Simulation summary

At the r²SCAN level, RbTbP4O12 [P2_1/c] shows an electron DOS effective mass of 0.54 m_0, an electron effective density of states (Nc) at 300 K of 9.8e+18 cm^-3, a ΔE to next CB of 0.68 eV, a m_h* of 35 m_0, a hole DOS mass m_dh of 18 m_0 and a N_v at 300 K of 2e+21 cm^-3. At the r²SCAN level, NiIr2 [I4/mmm] shows a ρ × λ (worst axis) of 5.49 ×10⁻¹⁶ Ω m². According to r²SCAN, Ca2LaCu [P4mm] has a principal component of the electric field gradient at the lanthanum site of -4.80 ×10²¹ V/m², an EFG asymmetry (La) of 0.00, a magnitude of C_Q(La) of 23.9 MHz, a highest La NQR frequency of 5.13 MHz, a principal component of the electric field gradient at the copper site of 0.30 ×10²¹ V/m² and an EFG asymmetry (Cu) of 0.00. At the r²SCAN level, LaRuB4 [Pbam] shows a shortest B–B distance of 1.70 Å, a shortest Ru–B bond length of 2.30 Å and a shortest La–B bond length of 2.76 Å.